Calculated properties

Formula & Symmetry & System & Theory & Remark & Result \\
\hline
InGaZnO4 & P2/m & Ga monovacancy paired with a Si substitutional on Ga (V_Ga–Si_Ga), Ga and Zn ordered in rows, charge -1, spin 1/2, about C1 symmetry, nucleus: O with 3 In at 2.09 to 2.11 Å, 3.17 Å from the atom with the most spin & DD-PBE0 on HSE06 geometries & this charge is never the stable one & ¹⁷O isotropic hyperfine coupling constant -5.01 MHz; b(¹⁷O) in A∥ = a + 2b -4.06 MHz; ¹⁷O quadrupolar coupling constant CQ 3.21 MHz; ∫(ρ↑ − ρ↓) dV over the atom's Voronoi cell 0.022 electrons \\
HfZrO4 & Pc & Ti on Hf's site, polar orthorhombic phase, Hf and Zr in alternate (001) planes, charge -2, spin 1, about C1 symmetry, nucleus: O with 1 Zr at 2.03 Å, 1 Hf at 2.06 Å and 1 Ti at 2.15 Å, 2.15 Å from the atom with the most spin & r2SCAN on HSE06 geometries & in a test radical the isotropic part was over 25% off the all-electron value & ¹⁷O isotropic hyperfine coupling constant 1.82 MHz; b(¹⁷O) in A∥ = a + 2b 0.23 MHz \\
baddeleyite-type HfO2 & - & Mn substitutional on Hf (Mn_Hf), charge +1, spin 2, about C1 symmetry, nucleus: O with 3 Hf at 2.14 to 2.19 Å, 2.87 Å from the atom with the most spin & r2SCAN on HSE06 geometries & the ground state is unsure; in a test radical the isotropic part was over 25% off the all-electron value & ¹⁷O isotropic hyperfine coupling constant -21.7 MHz; b(¹⁷O) in A∥ = a + 2b -26.3 MHz \\
quartz (SiO2) & P3221 & Ag interstitial (Ag_i), charge +2, spin 1/2, about C2 symmetry, nucleus: O with 2 Si at 1.63 to 1.66 Å and 1 Ag at 2.50 Å, 2.5 Å from the atom with the most spin, mean of 2 alike & DD-PBE0 on HSE06 geometries & - & ¹⁷O isotropic hyperfine coupling constant -14.5 MHz; b(¹⁷O) in A∥ = a + 2b -3.92 MHz; ¹⁷O quadrupolar coupling constant CQ -5.11 MHz; ∫(ρ↑ − ρ↓) dV over the atom's Voronoi cell 0.018 electrons \\
sapphire (Al2O3) & - & Ge substitutional on Al (Ge_Al), charge -2, spin 1/2, about C3 symmetry, nucleus: O with 4 Al at 1.87 to 1.99 Å, 2.86 Å from the atom with the most spin, mean of 3 alike & DD-PBE0 on HSE06 geometries & this charge is never the stable one & ¹⁷O isotropic hyperfine coupling constant -55.0 MHz; b(¹⁷O) in A∥ = a + 2b -5.49 MHz; ¹⁷O quadrupolar coupling constant CQ 2.46 MHz; ∫(ρ↑ − ρ↓) dV over the atom's Voronoi cell 0.052 electrons \\
monoclinic ZrO2 & P21/c & H interstitial paired with an O monovacancy (H_i–V_O), charge -2, spin 1/2, on the O site with 4 Zr at a mean 2.21 Å, about C1 symmetry, nucleus: O with 4 Zr at 2.10 to 2.31 Å and 1 H at 2.27 Å, 4.05 Å from the atom with the most spin & PBEsol on HSE06 geometries & - & ¹⁷O isotropic hyperfine coupling constant -1.32 MHz; b(¹⁷O) in A∥ = a + 2b -2.07 MHz; ∫(ρ↑ − ρ↓) dV over the atom's Voronoi cell 0.029 electrons \\
anatase TiO2 & - & Al substitutional on Ti (Al_Ti), charge +1, spin 1, about Cs symmetry, nucleus: O with 1 Al at 1.87 Å and 2 Ti at 1.88 to 2.04 Å, 2.65 Å from the atom with the most spin, mean of 2 alike & r2SCAN on HSE06 geometries & a lower, rearranged state exists; in a test radical the isotropic part was over 25% off the all-electron value & ¹⁷O isotropic hyperfine coupling constant -6.91 MHz; b(¹⁷O) in A∥ = a + 2b -4.34 MHz \\
bixbyite In2O3 & - & Fe substitutional on In (Fe_In), charge +2, spin 3/2, on the In site with 6 O at a mean 2.18 Å, about S6 symmetry, nucleus: O with 4 In at 2.10 to 2.27 Å, 4.04 Å from the atom with the most spin, mean of 6 alike & r2SCAN on HSE06 geometries & in a test radical the isotropic part was over 25% off the all-electron value & ¹⁷O isotropic hyperfine coupling constant -1.64 MHz; b(¹⁷O) in A∥ = a + 2b -0.64 MHz \\